r2SCAN meta-GGA run on NiWN2 (space group P63/mmc) finished: shear modulus = 163.3 GPa, modulus of elasticity = 415 GPa
DFT (PBE) run on ZrAg2Zn (space group Fm-3m) finished: shear modulus = 24 GPa, modulus of elasticity = 68 GPa